We ran r²SCAN+rVV10 shifted to the HSE06 gap on triclinic C₁₆H₁₄BrCuN₂O [P-1] and found that its long-wavelength limit of the optical refractive index n∞ is 1.95, its electronic part of the relative permittivity (εel) is 3.81, its n(589 nm) is 2.53, its optical anisotropy Δn in the long-wavelength limit is 0.516, its birefringence Δn at 589 nm is 1.727 and its lowest photon energy with direct absorption coefficient α_dir ≥ 1 μm⁻¹ is 1.63 eV. We ran r²SCAN shifted to the HSE06 gap on orthorhombic AsCrSe [Pca2₁] and found that its long-wavelength limit of the optical refractive index n∞ is 3.64, its electronic part of the relative permittivity (εel) is 13.2, its n(589 nm) is 4.87, its optical anisotropy Δn in the long-wavelength limit is 0.005, its birefringence Δn at 589 nm is 0.216 and its lowest photon energy with direct absorption coefficient α_dir ≥ 1 μm⁻¹ is 1.92 eV. We ran r²SCAN shifted to the HSE06 gap on Y2SiO4S [Pbcm] and found that its long-wavelength limit of the optical refractive index n∞ is 2.05, its electronic part of the relative permittivity (εel) is 4.18, its n(589 nm) is 2.10, its optical anisotropy Δn in the long-wavelength limit is 0.009, its birefringence Δn at 589 nm is 0.012 and its Abbe number is 25. We ran r²SCAN+U shifted to the HSE06 gap on triclinic gadolinium magnesium chromium oxide (Gd₂MgCrO₆) [P-1] and found that its long-wavelength limit of the optical refractive index n∞ is 2.17, its electronic part of the relative permittivity (εel) is 4.69, its n(589 nm) is 2.25, its optical anisotropy Δn in the long-wavelength limit is 0.144, its birefringence Δn at 589 nm is 0.215 and its lowest photon energy with direct absorption coefficient α_dir ≥ 1 μm⁻¹ is 2.63 eV. When rhombohedral NaBiS₂ (sodium bismuth sulfide) [R-3m] is calculated with r²SCAN shifted to the HSE06 gap+SOC, the long-wavelength limit of the optical refractive index n∞ is 3.02, the electronic part of the relative permittivity (εel) is 9.15, the n(589 nm) is 3.79, the optical anisotropy Δn in the long-wavelength limit is 0.287, the birefringence Δn at 589 nm is 0.736 and the lowest photon energy with direct absorption coefficient α_dir ≥ 1 μm⁻¹ is 1.71 eV. When monoclinic Cu₂Mg₂(PO₄)₂(OH)₂·5H₂O [C2/c] is calculated with r²SCAN+rVV10 shifted to the HSE06 gap, the long-wavelength limit of the optical refractive index n∞ is 1.59, the electronic part of the relative permittivity (εel) is 2.52, the n(589 nm) is 1.60, the optical anisotropy Δn in the long-wavelength limit is 0.037, the birefringence Δn at 589 nm is 0.045 and the Abbe number is 50. As measured, it has a refractive index of 1.584 (nissonite, at 589 nm, least principal value). We ran r²SCAN+rVV10 shifted to the HSE06 gap on monoclinic C₁₆H₁₂O₃ [P2₁] and found that its long-wavelength limit of the optical refractive index n∞ is 1.90, its electronic part of the relative permittivity (εel) is 3.60, its n(589 nm) is 2.04, its optical anisotropy Δn in the long-wavelength limit is 0.252, its birefringence Δn at 589 nm is 0.247 and its lowest photon energy with direct absorption coefficient α_dir ≥ 1 μm⁻¹ is 2.49 eV. We ran r²SCAN+rVV10 shifted to the HSE06 gap on orthorhombic BrCl₃PtRb₂ [Amm2] and found that its long-wavelength limit of the optical refractive index n∞ is 1.74, its electronic part of the relative permittivity (εel) is 3.02, its n(589 nm) is 1.77, its optical anisotropy Δn in the long-wavelength limit is 0.173, its birefringence Δn at 589 nm is 0.193 and its Abbe number is 31. We ran r²SCAN+U shifted to the HSE06 gap on tetragonal lithium manganese tin oxide (Li₂MnSnO₄) [I-4m2] and found that its long-wavelength limit of the optical refractive index n∞ is 1.92, its electronic part of the relative permittivity (εel) is 3.67, its n(589 nm) is 1.98, its optical anisotropy Δn in the long-wavelength limit is 0.018, its birefringence Δn at 589 nm is 0.038 and its lowest photon energy with direct absorption coefficient α_dir ≥ 1 μm⁻¹ is 2.54 eV. We ran r²SCAN shifted to the HSE06 gap on rhombohedral sodium silver indium fluoride (Na₂AgInF₆) [R3] and found that its long-wavelength limit of the optical refractive index n∞ is 1.46, its electronic part of the relative permittivity (εel) is 2.14, its n(589 nm) is 1.48, its optical anisotropy Δn in the long-wavelength limit is 0.001, its birefringence Δn at 589 nm is 0.001 and its Abbe number is 58. When Cs2K4Fe2O5 [C2/m] is calculated with r²SCAN+U shifted to the HSE06 gap, the long-wavelength limit of the optical refractive index n∞ is 1.82, the electronic part of the relative permittivity (εel) is 3.31, the n(589 nm) is 1.88, the optical anisotropy Δn in the long-wavelength limit is 0.044, the birefringence Δn at 589 nm is 0.068 and the Abbe number is 16. We ran r²SCAN shifted to the HSE06 gap on hexagonal potassium scandium oxide (KScO₂) [P6₃/mmc] and found that its long-wavelength limit of the optical refractive index n∞ is 1.85, its electronic part of the relative permittivity (εel) is 3.43, its n(589 nm) is 1.88, its optical anisotropy Δn in the long-wavelength limit is 0.080, its birefringence Δn at 589 nm is 0.086 and its Abbe number is 41.